Calculations on Ti₅Ru₆As(0 0 1) (#71) (19.3 Å slab) with r2SCAN+D3(BJ) yield a work function of 4.6 eV.

Calculations on the (100) surface of Ti2Co2Al (P4/mbm) (6.8 Å film) with MACE-MPA-0 (machine-learned potential) yield a surface energy of 2.2 J/m².

Calculations on the (100) surface of Sr2CuFeO3S (P4/nmm) (7.7 Å film) with DFT (PBEsol) yield a density of states within about 0.2 eV of the Fermi level of 0.235 states/eV per atom, a spin polarisation near the Fermi level of -57.38 % and a largest spin moment on one atom of 3.453 μB.

Calculations on HfTi₂C(1 0 0) (#65) (4.6 Å slab) with PBEsol+DMFT yield a computed band gap of 0.0 eV.